When C₂H₆(ads) → C₂H₅(ads) + H(ads) on hexagonal MoSi₂(101̄1) (Si termination) is calculated with harmonic transition-state theory on r2SCAN+rVV10//rev-vdW-DF2 (remark: the same calculation in rev-vdW-DF2 missed its lab check on barriers), the log10(kf/s⁻¹) at 200 °C is -2.8, the log10(kf/s⁻¹) at 300 °C is -0.4, the log10(kf/s⁻¹) at 400 °C is 1.2, the log10(k_rev/s⁻¹) at 300 °C, per site at unit coverages is -3.7 and the log₁₀ of the surface reaction probability per collision from the gas phase at 300 °C is -12.3.

We ran r2SCAN on HSE06 geometries on S on Si's site next to interstitial C in diamond cubic Si in Fd-3m (charge +1, spin 1/2, about Cs symmetry, nucleus: Si with 1 C at 1.89 Å and 3 Si at 2.35 to 2.43 Å, 1.89 Å from the atom with the most spin) and found that its net spin within the atom's Voronoi cell is 0.005 electrons.

We ran ωB97M-V//r2SCAN+rVV10 on NH₂ on fluorinated TiO₂(101) (anatase) carrying 5.2 terminal F and 5.2 bridging F per square nanometre (coverage 0.86 per nm², intact) (remark: not checked against measurements) and found that its adsorption energy E_ads (negative = exothermic) is -0.46 eV.

When the etch step (*N)2Si(OH)2 + H2O(g) → (*N)Si(OH)3 + *NH (H2O breaking the Si-N back bond; once the site has reacted with 1 H2O; the site also has a dative bond to *NH2) on β-Si₃N₄(0001) with surface densities of 6.0 NH₂/nm² and 6.0 NH/nm² (1.50 nm² cell) is calculated with ωB97M-V//r2SCAN+rVV10 (remark: not checked against measurements; other bonds change too), the E(product) − E(separated reactants) is -1.44 eV and the reaction energy from the separated reactants to the product, at the best site found is -1.64 eV.

When the C–Li complex (CO–LiGa) in β-gallium sesquioxide (in its lowest form at each charge) is calculated with HSE06 (remark: not checked against measurements), the relaxation volume for q = +2, EF at the VBM is 10.3 Å3, the V_rel (q = +2, EF = CBM) is 25.2 Å3, the dE_f/dε_∥ ((001) biaxial strain, tension positive, charge state +2, EF = E_VBM) is -36 meV/% and the strain derivative of the defect formation energy under uniaxial tension along [100], charge state +2, Fermi level at the VBM is 62 meV/%.

We ran harmonic transition-state theory on RPBE//rev-vdW-DF2 on CHCHCHC* → CHCHC* + CH* on Al/Sc-terminated Al₃Sc(111) (remark: a much lower path may exist) and found that its log10(kf/s⁻¹) at 200 °C is -2.4, its log10(kf/s⁻¹) at 300 °C is 0.4, its log10(kf/s⁻¹) at 400 °C is 2.3 and its log10(k_rev/s⁻¹) at 300 °C, per site at unit coverages is 5.5.

We ran r²SCAN on the RuAl(110)/TaN(111)/RuAl(110) sandwich with CsCl-type RuAl and 7 atomic planes of Ta-terminated rock-salt TaN (listed from the bottom up, matched at 8:12:8 surface cells, strained by up to 3%, each crystal's close-packed rows turned from the last one's by 7° then 7°) (remark: an idealized interface) and found that its net Bader charge per unit area of the lower RuAl is -3.9 e/nm², its net charge per unit area of the TaN from Bader analysis is 7.7 e/nm² and its net Bader charge per unit area of the upper RuAl is -3.9 e/nm².

When the aqueous oxidation of the Ge-Si bond of Ge(GeH3)2(OH)-SiH3 (a cluster model of SiGe) by HO2⁻ (3 further explicit waters, etchant at 1 mol/L, multistep oxidation) is calculated with PBE0-D3(BJ)/SMD//B3LYP-D4 (remark: this method missed its lab check; no saddle was found, so a constrained structure stands in for it), the Gibbs free energy of TS2 (Ge–Si bond cleavage) relative to the separated reactants at 25 °C is 24.7 kJ mol⁻¹.